First-principles data

| Crystal | Symmetry | Functional | Result |
|---|---|---|---|
| HfTaNi4 | Imma | r2SCAN meta-GGA | n(Hf 5d) per atom summed over filled states 3.2; barycentre of the filled part of the Hf 5d band referenced to the Fermi energy -2.64 eV; n(Ta 5d) per atom summed over filled states 4.1; barycentre of the filled part of the Ta 5d band referenced to the Fermi energy -2.90 eV; n(Ni 3d) per atom summed over filled states 8.8; barycentre of the filled part of the Ni 3d band referenced to the Fermi energy -1.86 eV |
| Re1 Zr2 | P4₂/mnm | r2SCAN meta-GGA | Fermi-level density of states g(EF) in the presence of SOC 0.92 per eV per atom |